First-principles data

At the r2SCAN+rVV10 level, triclinic SiOCl2 (P-1, #2) shows a density of 2.14 g/cm³, an energy above competing phases of 16 meV/atom and a cohesive energy of 4.64 eV/atom.

According to PBE, CeRhBi (Pnma) has a density of 9.96 g/cm³, an energy above competing phases of -84 meV/atom and a cohesive energy of 4.95 eV/atom.

At the LDA level, Zr3Zn (Pm-3m) shows a density of 7.37 g/cm³ and a states at Fermi level of 0.75 per eV per atom.

Experiment gives Cu2HgI4 (I-42m) a density of 6.009 g/cm³. According to r2SCAN+rVV10, β-Cu2HgI4 (I-42m) has a density of 6.18 g/cm³, an energy above competing phases of -3 meV/atom and a cohesive energy of 2.36 eV/atom.

According to r2SCAN+D4, monoclinic trifluorosilane (P21/c, #14) has a density of 2.08 g/cm³ and an energy above competing phases of 0 meV/atom.

At the r2SCAN+rVV10 level, rhombohedral Ac3SbS3 (R3c, #161) shows a density of 7.43 g/cm³ and a cohesive energy of 5.57 eV/atom.

According to r2SCAN+rVV10, triclinic LaI2Br (P-1, #2) has a density of 5.37 g/cm³, an energy above competing phases of 27 meV/atom and a cohesive energy of 4.08 eV/atom.

At the r2SCAN level, orthorhombic CoWSi (Cmcm, #63) shows a density of 12.54 g/cm³, an energy above competing phases of -35 meV/atom and a states at Fermi level of 0.57 per eV per atom.

According to r2SCAN+rVV10, tetragonal PrLiSb2 (P4/nmm, #129) has a density of 6.28 g/cm³ and a states at Fermi level of 0.199 per eV per atom.

According to r2SCAN+U, tetragonal VNbLiF6 (P42nm, #102) has a density of 4.02 g/cm³ and an energy above competing phases of 86 meV/atom.

According to r2SCAN, tetragonal RuK2Br6 (I4/mmm, #139) has a density of 3.92 g/cm³, an energy above competing phases of -51 meV/atom and a cohesive energy of 2.91 eV/atom.

According to r2SCAN, monoclinic cadmium disulfate (P21, #4) has a density of 3.16 g/cm³, an energy above competing phases of 6 meV/atom and a cohesive energy of 4.10 eV/atom.

At the r2SCAN level, cubic Au2CsAs (Fd-3m, #227) shows a density of 5.90 g/cm³ and a cohesive energy of 2.94 eV/atom.

At the r2SCAN+rVV10 level, trigonal BeLi2Br4 (P-3m1, #164) shows a density of 3.62 g/cm³ and a cohesive energy of 3.31 eV/atom.

According to PBE, hexagonal BeCo3Mn3B2 (P-6, #174) has a density of 7.15 g/cm³, an energy above competing phases of 36 meV/atom, a cohesive energy of 5.05 eV/atom and a states at Fermi level of 0.53 per eV per atom.

According to r2SCAN+U, orthorhombic CrMnGeO6 (Pna21, #33) has a density of 5.51 g/cm³ and an energy above competing phases of 49 meV/atom.

As measured, Cu2GeSe3 (monoclinic) has a density of 5.622 g/cm³ (calculated from X-ray cell). According to r2SCAN, monoclinic copper germanium selenide (Cm, #8) has a density of 5.55 g/cm³, an energy above competing phases of 77 meV/atom, a cohesive energy of 3.44 eV/atom and a states at Fermi level of 0.34 per eV per atom.

According to r2SCAN+rVV10, hexagonal Nb3C14Te6 (P-6, #174) has a density of 5.06 g/cm³, an energy above competing phases of 21 meV/atom, a cohesive energy of 6.43 eV/atom and a states at Fermi level of 0.07 per eV per atom.

When NiCl2 (R-3m) is measured, the density is 3.55 g/cm³. According to r2SCAN+U, NiCl2 (P63mc) has a density of 3.39 g/cm³ and an energy above competing phases of -438 meV/atom.

According to r2SCAN, BaLa2Ti2O7 (I4/mmm) has a density of 6.37 g/cm³, an energy above competing phases of 11 meV/atom, a cohesive energy of 6.70 eV/atom and a states at Fermi level of 0.26 per eV per atom.

At the r2SCAN level, orthorhombic Al2NiY (Cmcm, #63) shows a density of 4.72 g/cm³, an energy above competing phases of -46 meV/atom, a cohesive energy of 4.67 eV/atom and a states at Fermi level of 0.38 per eV per atom.

According to PBE, Ta3Os5B2 (P4/mbm) has a density of 18.32 g/cm³, an energy above competing phases of -30 meV/atom, a cohesive energy of 8.31 eV/atom and a states at Fermi level of 0.20 per eV per atom.

At the PBE level, orthorhombic chromium tantalate (Cmmm, #65) shows a density of 7.43 g/cm³, an energy above competing phases of 35 meV/atom and a cohesive energy of 6.57 eV/atom.

According to r2SCAN+rVV10, tetragonal Zr2N2Te (I4/mmm, #139) has a density of 6.49 g/cm³, an energy above competing phases of 76 meV/atom and a cohesive energy of 6.44 eV/atom.